Calculated properties

Formula  Space group  Case  Theory  Remark  Result
VZrI6  P-31m, trigonal  bromine on the iodine site, substitution level 1/18  r2SCAN+D3(BJ)  not the ground state  cell length a 7.200 Å; lattice constant c 6.730 Å; average distance from the dopant site to its 2 nearest neighbors 2.645 Å; change in average atomic volume -0.785 %
Nb6WPt  I4/mmm  (100) surface, 4.6 Å film  SOGGA  -  work function Φ 4.3 eV